DFT results

Compound & Space group & System & Theory & Result \\
\hline
MgAs4 & P41212 & at 600 K & r²SCAN & cubic anharmonic force as a percentage of the harmonic force at classical thermal displacements 23; percentage of the inverse lifetime of heat-carrying phonons due to four-phonon collisions 12; tunnelling contribution as a percentage of thermal conductivity 14 \\
GaIrS3 & P2_1/m, monoclinic & at a temperature of 600 K & r²SCAN+rVV10 & intragranular κ_lat along the a axis (grain size 100 nm) 3.3 W/(m·K); intragranular κ_lat along the b axis (grain size 100 nm) 9.7 W/(m·K); lattice thermal conductivity along the c axis within a single 100 nm grain 0.51 W/(m·K) \\
In2P2Sr & R-3m, rhombohedral & - & r²SCAN and r²SCAN+rVV10 & high-frequency relative permittivity 10.1; vibrational part of the static dielectric constant 5.91; refractive index n 3.17; Δn 0.153; sub-gap reflectivity R 0.271; electronic contribution to the polarizability 23.4 Å³ per formula unit \\
Sr4ZrTi3O12 & Pmmm & holes & r²SCAN + SOC & thermoelectric power (TEP) at 300 K with doping of 1e+18 per cubic centimetre 706 uV/K; thermoelectric power (TEP) at 300 K with doping of 1e+19 per cubic centimetre 509 uV/K; thermoelectric power (TEP) at 300 K with doping of 1e+20 per cubic centimetre 315 uV/K; thermoelectric power (TEP) at 300 K with doping of 1e+21 per cubic centimetre 144 uV/K \\